[PBE0-D3(BJ)] gas-phase reaction SiH3(NEt2) + H2O → SiH2(NEt2)(OH) + H2 (remark: not checked against measurements; the barrier from the reactants' complex may be much higher): one-step activation enthalpy at 298 K relative to the separated reactants = 114.2 kJ mol⁻¹, Eyring activation entropy of one step at 298 K and 1 bar, with separated reactants as reference = -165 J/(mol K)
[PBE0-D3(BJ)//ωB97X-D3(BJ)] gas-phase dissociative electron attachment e⁻ + SiF(OEt) → Si(OEt) + F⁻ (remark: not checked against measurements): thermochemical threshold Eth(0 K) = 3.07 eV
[B3LYP-D4/C-PCM] first transition state (TS1) along the pathway by which HCl breaks the In–As bond of In(OH)2(H2O)-AsH2 (a cluster representing InAs) in water, 3 further explicit waters, etchant at 1 mol/L, its parts already together, a path on which the metal first binds the new group; at this point: In-Cl forms: d(In–As) for the bond to the leaving group = 2.584 Å, imaginary frequency magnitude = 68 cm-1, d(In–Cl) of the forming bond = 3.078 Å, ∠(forming bond, bond to LG) = 85 degrees
[rev-vdW-DF2] MoOF4* dissociation to MoF4* + O* at the (321) surface of molybdenum (remark: this method puts whole depositions too far uphill): reaction energy with each species adsorbed separately = -1.05 eV
[GGA-PBEsol] Pca2₁ HfO2 with In on 6.25% and Nb on 6.25% of the cation sites, fully relaxed, single Hf28In2Nb2O64 SQS (remark: not checked against measurements): VRH bulk modulus = 211 GPa, Hill average of the shear modulus, μH = 108 GPa
[r²SCAN on r²SCAN+rVV10 geometries] H-terminated 4H-SiC(0001) (one H per surface Si), O atom (in OH; bonded to H, and to Si of the surface; donating an H bond to O) of reacted O2 (split into 2 × OH (with H from the slab, on Si)), θ = 1.02 nm⁻² (remark: other products may be lower): atoms-in-molecules (AIM) charge on O in the ground state = -1.47 e, QTAIM charge of O in the presence of the core hole, including the hole's charge = -0.86 e, number of electrons gained by the adsorbate on core-hole formation from Bader analysis, which overestimates the charge transfer = 0.21
[r²SCAN] bixbyite In2O3, In-vacancy-assisted migration of In-site Ca, path: the lowest for long-range travel, charge -4 (remark: the pair may not be bound; a rival form or path lies close; not checked against measurements): Em(ΔV/V0 = -1.5%, hydrostatic strain) = 2.139 eV, Em(ΔV/V0 = +1.5%, hydrostatic strain) = 2.154 eV, Em at -2% biaxial (001) in-plane strain, most favourable orientation = 1.964 eV, Em at +2% biaxial (001) in-plane strain, most favourable orientation = 1.953 eV, minimum hopping barrier among orientations at ε = -1% under uniaxial stress σ ∥ [110] = 2.095 eV, minimum hopping barrier among orientations at ε = +1% under uniaxial stress σ ∥ [110] = 2.151 eV
[HSE] beta-Si3N4, Se on the N site (SeN), 3-coordinate N site, mean N–Si bond length 1.73 Å, spin-only moments 1 μB (charge +2) and 0 μB (charge +1), charge +1 in a higher-lying local minimum: offset ΔQ of the potential energy curve minima for charge states +2 and +1 = 1.21 amu^½ Å, maximum atomic displacement between charge states +2 and +1 = 0.16 Å
[transition-state theory on HSE06-D3(BJ)//r²SCAN+rVV10] non-crystalline HfO2 with 6.7 surface OH groups per square nanometer, dicarbonyl(cyclopentadienyl)(ethyl)ruthenium adsorbed, in-plane cell area 1.19 nm², pressure of the gas 10 Pa (remark: not checked against measurements; one patch of a glass that a learned potential made): log10(equilibrium coverage) of the molecularly adsorbed species at 250 °C, as a fraction of sites and with reactions neglected = -3.0
[r²SCAN+rVV10] AlCl3/GaSb(110) adsorption system with a bare substrate, non-dissociative adsorption, θ = 0.63 nm⁻²: shortest bond length between an Al atom of the adsorbate and an Sb atom of the surface = 2.68 Å, shortest bond length between an Cl atom of the adsorbate and an Ga atom of the surface = 2.64 Å, largest Δd(Al-Cl) on adsorption = 0.131 Å
[ωB97M-V/C-PCM//B3LYP-D4] aqueous oxidation of the Si-H bond of Si(OSiH3)3-H (a cluster model of silicon's native oxide) by H2O2 with H3O⁺, extra explicit H2O: 3, etchant: 1 M and preassociated, oxidation: multistep (remark: this method missed its lab check; the change with temperature is unreliable): log10 of the reaction rate per bond in 1/s from the Eyring equation at 80 °C with the preassociated etchant complex at 1 M = -7.0
[HSE06 on r²SCAN geometries] amorphous In-Ga-Zn-O (In:Ga:Zn = 1:3:6), Zn atom (neighbours O at 1.92, 2.00 and 2.07 Å; nearest metal Ga at 2.89 Å; 1.8 Å from the defect) with the most spin in its sphere at an O vacancy (charge +1; the missing O was bonded to 1 In, 1 Ga and 2 Zn; nearest metals Zn at 1.8 Å, Zn at 1.9 Å, Ga at 2.3 Å, In at 2.5 Å and Zn at 2.8 Å) (remark: not checked against measurements; a learned potential made the glass; the isotropic part lacks core polarization; this form is never the stable one in HSE06): contact hyperfine coupling to the Zn-67 nucleus = 292 MHz, principal value of A(⁶⁷Zn) with the smallest magnitude = 283 MHz, ⁶⁷Zn hyperfine tensor eigenvalue of second-largest magnitude = 284 MHz, ⁶⁷Zn hyperfine principal value (largest in magnitude) = 310 MHz
[r²SCAN ΔSCF on r²SCAN+rVV10 geometries] clean Ir(111), N atom (in CH3N; bonded to C, and to 3 Ir of the surface) of the adsorbed product of the step NMe2* → NMe* + CH3* (earlier: NMe2 is adsorbed alone), θ = 0.98 nm⁻² (remark: its lab check passed, but had no case like this; the product may have lower forms): N 1s core-electron binding energy (CEBE) from EF on a scale anchored to one measured line = 398.17 eV
[HSE06-D3(BJ)//r²SCAN+rVV10] bare rutile TiO2(110), reaction Ti* + Htfac(g) → Ti(tfac)* + H* (on O) (tfac = trifluoroacetylacetonate) at a top Ti atom (originally bonded to 5 O), 1.15 nm² cell (remark: not checked against measurements; sensitive to the slab's thickness): ligand uptake energy (negative = exothermic) = -2.19 eV
[PBEsol on rescaled r²SCAN geometries (VASP)] Ge in P63/mmc, Al on Ge's site at the I3 (T2) stacking fault on (0001), charge -1 (remark: not checked against measurements): ΔE_seg (site adjacent to the fault plane, nearest position, negative = segregation favored) = 0.004 eV, minimum segregation energy among sites near the fault, negative if attractive = 0.000 eV
[HSE] L12 NbIr3, r2SCAN-optimized geometry: G/A (ballistic) across (001) = 0.541 ×10¹⁵ S/m², G/A (ballistic) across (110) = 0.516 ×10¹⁵ S/m², G/A (ballistic) across (111) = 0.526 ×10¹⁵ S/m²
[r²SCAN] amorphous In-Ga-Zn-O (In:Ga:Zn = 4:1:1), 11 O atoms (those within 4 Å of the defect) at interstitial H (charge -1; as H on metal; nearest metals In at 1.9 Å, Zn at 2.0 Å, In at 2.0 Å, Ga at 3.2 Å and In at 3.5 Å) (remark: not checked against measurements; a learned potential made the glass; usually not the lowest form at this charge; without the cell's charged background, about 0.2 eV higher per unit of positive charge): initial-state ⟨EB(defect) − EB(no defect)⟩ for the O 1s level of the same atoms = -0.09 eV
[r²SCAN] Σ13 (111) twist grain boundary in diamond-cubic Si (remark: from thin grains and few k-points, so it can be tenths of an eV off): energy of the highest occupied state relative to the bulk valence-band top = -0.12 eV, lowest empty level referenced to the bulk CBM = 0.15 eV
[B2GP-PLYP-D3(BJ)//ωB97X-D3(BJ)] gas-phase dissociation ZnEtI → ZnI + C2H5 (remark: not checked against measurements): bond strength (BDE, 0 K) = 2.75 eV
[r²SCAN] amorphous InGaZnO4 (a-InGaZnO4), O atom (bonded to 1 In, 1 Ga and 1 Zn; 3.72 Å from the defect) at interstitial H (charge -1; as H on metal; nearest metals Zn at 1.6 Å, Ga at 1.7 Å, Zn at 3.0 Å, Zn at 3.2 Å and Ga at 3.3 Å) (remark: not checked against measurements; a learned potential made the glass; usually not the lowest form at this charge; without the cell's charged background, about 0.2 eV higher per unit of positive charge; with the core hole its sign may differ): O 1s BE shift (initial state only) vs. mean O BE of the defect-free film = -0.17 eV, initial-state oxygen 1s core-electron binding energy minus that of the same atom without the defect = 0.01 eV
[LAK + Boltzmann transport] hcp Ru(10-11) with an O coverage of 16.2 atoms/nm², randomly deposited and annealed, mean of 2 samples, cut with its top layer 0.34 Å above the next, 105 Å² surface cell (remark: the same calculation in r2SCAN missed its lab check): complement of the specularity parameter, 1 - p (0 for specular scattering) = 0.868, (ρ_film − ρ0)·t/2 for a thick film with two identical surfaces, averaged over current directions = 7.80 μΩ cm nm, (ρ − ρ_bulk)·d per surface of a thick film, current parallel to [1-210] = 7.20 μΩ cm nm, (ρ − ρ_bulk)·d per surface of a thick film, current parallel to [10-1-2] = 8.40 μΩ cm nm
[HSE06 on r²SCAN geometries] Ge (Fd-3m) with As on 3.12% of the Ge sites (1.4×10²¹ cm⁻³), periodic array of neutral dopants, at the undoped r2SCAN lattice, no spin-orbit coupling, conduction band edge taken at L (remark: not checked against measurements): host-core-aligned shift of the valence band maximum (VBM) with doping = -0.100 eV, VBM spectral weight = 98 %, As share of the VB edge = 2.6 %, CBM energy of the doped crystal relative to the pristine CBM, after alignment at the host cores = -0.143 eV, conduction-band-edge spectral weight after doping = 98 %, proportion of the CBM wavefunction residing on As = 3.5 %
[B2GP-PLYP-D3(BJ)//ωB97X-D3(BJ)] gas-phase dissociation Zr(NMe2)2(OH)2 → Zr(NMe2)2(OH) + OH (remark: not checked against measurements): bond strength (BDE, 0 K) = 5.45 eV
[RPBE//rev-vdW-DF2] CH2OH adsorbed on Si-terminated NbSi2(10-12) (remark: the same calculation in rev-vdW-DF2 missed its lab check): formation energy referenced to gas-phase CH4, H2O and H2 = 1.45 eV